formula; symmetry; system; method; remark; result
gas-phase reaction WO2I2 → WO2I + I; -; -; a collision-limit estimate on r²SCAN-D4//PBE0-D3(BJ); not checked against measurements; "upper limit of log10 k∞ (k∞ in s⁻¹) at 200 °C -17.5; upper limit of log10 k∞ (k∞ in s⁻¹) at 300 °C -11.5; upper limit of log10 k∞ (k∞ in s⁻¹) at 400 °C -7.2"
CHNH–MoSi2(110) adsorption system (tetragonal substrate, molybdenum/silicon surface termination); -; -; rev-vdW-DF2; -; "minimum adsorbate–surface C–Si distance 1.88 Å; minimum adsorbate–surface C–Mo distance 2.22 Å; minimum adsorbate–surface N–Si distance 1.86 Å; minimum adsorbate–surface N–Mo distance 2.21 Å; intramolecular C–H bond length of the adsorbed species 1.09 Å; intramolecular C–N bond length of the adsorbed species 1.40 Å"
a-Si3N4 with 4.3 F/nm² and 4.3 NH/nm²; -; reaction N-H* + HfCp(NMe2)3 → N-Hf(C5H5)(NMe2)2* + HNMe2 (HfCp(NMe2)3 = (cyclopentadienyl)tris(dimethylamido)hafnium), 1.16 nm² cell; ωB97M-V//r²SCAN+rVV10; "r2SCAN+rVV10 missed its lab check on barriers; crowded by its periodic images; its edge-sharing tetrahedra may be unusually reactive; one patch of a glass that a learned potential made; other bonds change too; the adsorbed molecule has a nearly broken bond; the slab has a lower form"; barrier height measured from the adsorbed state 0.76 eV
gas-phase reaction Ga(NEtMe) → GaH + MeN=CHMe; -; -; PBE0-D3(BJ); "not checked against measurements; the saddle lies below the separated products"; "one-step enthalpy of the transition state relative to the reactants at 298 K 132.0 kJ/mol; single-step entropy of activation, ΔS‡, at 298 K and 1 bar 6 J/(mol K)"
bare (110) face of tungsten; -; "reaction HfCl4 → HfCl3* + Cl* at a full inhibitor layer of methanesulfonic acid (bound by MeSO3H → CH3SO3* + ½ H2; 6.1 per nm²), less one molecule per cell,, 1.48 nm² cell, gas at 10 Pa"; transition-state theory on r²SCAN+rVV10; "not checked against measurements; from a constrained structure, not a true saddle; the inhibitors move aside, over an unknown barrier; the product can fall back, so it assumes a further step that takes 1 s; the top may be a constrained point on the way into the layer; with estimated vibrations"; "log10 of the net rate per site in s⁻¹ at 150 °C, for this reaction in the absence of competing ones 1.5; log10 of the net rate per site in s⁻¹ at 250 °C, for this reaction in the absence of competing ones -1.1; log10 of the net rate per site in s⁻¹ at 350 °C, for this reaction in the absence of competing ones -3.1"
amorphous HfO2 with 6.7 F per nm²; -; ligand transfer F* + Al(C2H5)3 → C2H5* + AlF(C2H5)2, which hands C2H5 to a top Hf atom (originally bonded to 5 F and 1 O), 1.19 nm² cell; HSE06-D3(BJ)//r²SCAN+rVV10; "not checked against measurements; one patch of a glass that a learned potential made; the surface is metastable, as it has a lower form"; "adsorption energy E_ads prior to reaction, with negative values for exothermic adsorption -1.72 eV; reaction energy from the separated reactants to the separated products 0.11 eV; final-state energy before desorption, relative to the separated reactants -1.84 eV; desorption energy of the product molecule 1.95 eV"
zincblende GaP; No. 216; gallium–phosphorus divacancy, in its lowest form at each charge; DD-r²SCAN; not checked against measurements; "lowest diagonal component of the elastic dipole tensor in its principal axes, for charge state +1 and a Fermi level at the valence band edge (positive if it swells the crystal) -0.1 eV; middle principal elastic dipole moment at charge +1, Fermi level at VBM (sign convention: positive expands the crystal) 1.7 eV; P1 in the +1 charge state for EF = Ev (elastic dipole principal values ordered P1 ≥ P2 ≥ P3, positive for dilatation of the crystal) 5.9 eV"
free-standing wz-ZnO(11-20) (bulk space group P6_3mc, thickness of 10 cation layers); -; with 1 HF taken up on each face per 29 Å² cell; r²SCAN+rVV10; not checked against measurements; "tensile (+) or compressive (−) surface stress along the cell's 5.20 Å axis -0.27 N/m; surface stress perpendicular to the 5.20 Å cell edge (tensile positive) 0.60 N/m; magnitude of the surface shear stress along the 5.20 Å cell edge 0.01 N/m"
amorphous TiO2 with 4.1 OH per nm²; -; "bis(ethylcyclopentadienyl)ruthenium adsorbed on a full inhibitor layer of acetylacetone (enol) (bound by Hacac + OH* → C5H7O2* + H2O; 2.0 per nm²), less one molecule per cell,, 1.46 nm² cell, gas at 10 Pa"; transition-state theory on HSE06-D3(BJ)//r²SCAN+rVV10; "not checked against measurements; one patch of a glass that a learned potential made; with estimated vibrations"; log10 θeq of the intact molecule at 250 °C, neglecting reactions -4.0
SiH3(NMe2) adsorbed on fluorinated bixbyite Y2O3(111), with 3.1 bridging F per nm²; -; coverage 0.52 per nm², intact; r²SCAN+rVV10; -; "net charge of the adsorbed species by Bader partitioning 0.06 e; vacuum energy level shift on adsorption 0.14 eV"
cubic In2O3; -; Cu replacing In, S6-symmetric In site, charge +2; r2SCAN meta-GGA; sensitive to a small gap between the defect's levels; harmonic copper–oxygen stretch constant for the 6 closest oxygen atoms 4.3 eV/Å²
low-density non-crystalline InGaZnO4 (mass density 5.24 g/cm³); -; "O atom (bonded to 2 In and 2 Zn; 3.04 Å from the defect) at an O vacancy (charge 0; the missing O was bonded to 1 In, 1 Ga and 1 Zn; nearest metals In at 1.4 Å, Ga at 1.4 Å, Zn at 2.6 Å, Zn at 3.4 Å and Zn at 3.5 Å)"; r2SCAN meta-GGA; "such values missed their lab check; a learned potential made the glass"; "¹⁷O quadrupolar coupling constant C_Q 3.80 MHz; electric field gradient asymmetry parameter 0.82"
Ru(0001)-p(2×2)-O (θ = 1/4, hcp sites); -; "surface Ru atom (bonded to 9 Ru, and to Cl of the adsorbate; 1.2 Å below the adsorbate-free surface's top heavy atom; one of 3 alike) beside reacted SiCl4 (split into Cl2Si (on O and Ru) and 2 × Cl (on Ru)), coverage 0.99 per nm²"; r²SCAN on r²SCAN+rVV10 geometries; other products may be lower; "Bader effective charge of ruthenium in the ground state 0.12 e; Bader charge on Ru in the core-hole state, including the charge of the hole -0.17 e; full span of initial-state Ru 3d5/2 XPS shifts within the set of like atoms (highest − lowest) 0.16 eV"
homogeneous gas-phase protolytic reaction between Ir(CH2CHCH2)(CO)3 and N2H4 producing Ir(NH2NH)(CO)3 and CH3CHCH2; -; -; CCSD(T)//ωB97X-D3(BJ); the same calculation in ωB97M-V missed its lab check on transition metals' reaction enthalpies; enthalpy of reaction at 298 K 27.5 kJ/mol
MeCp-precovered Ir(111) (1.2 ligands/nm²) with adsorbed O2; -; 1.61 nm² cell; r²SCAN+rVV10//rev-vdW-DF2; the same calculation in rev-vdW-DF2 missed its lab check on clean surfaces; adsorption energy E_ads (negative = bound) -1.69 eV
w-AlN:B with B at 8.33% of cation sites; -; stress-free, one quasi-random Al44B4N48 cell, uniform polarization reversal through the layered hexagonal structure; DFT (PBEsol); not checked against measurements; "polarization switching barrier 243.7 meV per formula unit; energy of the switched state referenced to the as-built state, dopants staying on the same sites 0.0 meV per formula unit"
GaMe3 adsorbed on α-cristobalite SiO2(101) with 4.9 Si-CH3 per nm²; -; coverage 0.61 per nm², intact; RPBE-D3//r²SCAN+rVV10; not checked against measurements; adsorption energy (negative if bound) -0.46 eV
face-centered cubic Au; -; Mo on a lattice site; RPBE; the same calculation in PBEsol missed its lab check; "relaxation volume -0.8 Å3; formation energy sensitivity to equibiaxial tensile strain in the (111) plane, ∂E_form/∂ε 4 meV/%; strain derivative of the defect formation energy under uniaxial tension along [100] 0 meV/%"
the aqueous equilibrium [Hf(OH)4(H2O)2] + C2H4O3 ⇌ [Hf(C2H2O3)(OH)2(H2O)3] + H2O; -; ligand, in any protonation state: glycolate; r²SCAN-D4/SMD//B3LYP-D4 with 12 explicit outer waters; not checked against measurements, and ωB97M-V/SMD's mean absolute error on binding constants is 1.8 log units; log K value for the reaction at 25 °C 7.4
orthorhombic TiSi2; No. 70; one B atom captured by the Si monovacancy, B next to 3 Si and 3 Ti, including the vacancy's formation, B taken from B2H6 with release of H2, removed Si referred to the pure element; r²SCAN+rVV10 on rescaled r²SCAN geometries; not checked against measurements; "solution energy without ZPE correction 1.91 eV; ZPE-corrected solution energy (ZPE from r2SCAN) 1.56 eV"
GeCl4 on clean RuAl(110); -; coverage 1.00 per nm², reacted: split into GeCl (on Ru) and 3 × Cl (on Al and Ru), 3 Ge-Cl bonds opened; rev-vdW-DF2; -; shortest Ge-Ru bond length between adsorbate and surface 2.33 Å
polar o-Hf0.5Zr0.5O2 with 12.5% of the cations replaced by Te; -; stress-free, one quasi-random Hf14Zr14Te4O64 cell, single domain, axis 1 the long one and 3 along the polarization as counted from fluorite; DFT (PBEsol); not checked against measurements; "stiffness tensor element c44 86 GPa; stiffness tensor element c55 88 GPa; stiffness tensor element c66 110 GPa"
substitutional C on the Te site in freestanding 2H-WTe2 monolayer; -; -; rev-vdW-DF2; -; stable charge state at midgap Fermi level 0.00 e
isolated slab with 8 metal-atom layers built from bulk ferroelectric Pca21 ZrO2 in the (101) orientation; -; polar axis c, with 3 H2O taken up on each face and 1 × (H⁺ taken off on the positive face and H⁺ added on the negative face) per 37 Å² cell; r²SCAN+rVV10; "the same calculation in HSE06 missed its lab check; sensitive to the arrangement of H; the k-mesh can miss a band edge"; "depth of the bulk valence band maximum below the vacuum level of the positive polar face 5.47 eV; bulk-referenced IP on the negative side of the polarization 5.72 eV"